First-principles data

Crystal & Symmetry & System & Functional & Remark & Conduction band minimum below the vacuum level [eV] \\
\hline
CaZnO2 & Pnma & (001) surface, 5.3 Å film & r²SCAN & - & 2.94 \\
tetragonal Al2 As5 Ga3 & I-4m2 & (100) face, 6.0 Å thick film & HSE03 & - & 4.75 \\
H2 I1 Na3 & - & thin (100)-oriented layer, ≈9-Å-thick layer with the outermost Na substituted by Rb, indices in the ordered crystal's lattice basis & HISS & - & 0.58 \\
monoclinic Co1 Ge1 O3 & C2/c & (001) face, 4.9 Å thick film & GGA-PBEsol & - & 5.02 \\
monoclinic Al1 Ga1 N4 Sc2 & C2/m & (010) face, 4.6 Å thick film & r²SCAN & - & 3.03 \\
In2Ga4Te5Se & - & neutral Ga-on-In antisite (next to 1 Ga, 2 Se and 1 Te) in a sheet, 36-atom cell & LDA & doubtful & 3.93 \\
rhombohedral Au1 Ba2 N1 & R-3m & (11-20) face, 10.0 Å thick film & GGA-PBEsol & - & 2.29 \\
tetragonal Au2 Br1 I1 & P4$_2$cm & 2D form, 1 layer thick & r²SCAN+D3(BJ) & doubtful & 2.92 \\
PbFCl-type BaFI & - & (100) face, 11.5 Å thick film & GGA-PBEsol & - & 1.48 \\
2H delafossite CuAlO$_2$ & - & (10-10) face, 12.3 Å thick film & GGA-PBEsol & - & 3.40 \\
monoclinic Cs1 In1 P2 Zn1 & C2/m & (010) face, 6.2 Å thick film & r²SCAN & - & 3.56 \\
orthorhombic Au1 H1 S1 & Aem2 & 2D form, 2 monolayers & r²SCAN & - & 2.62 \\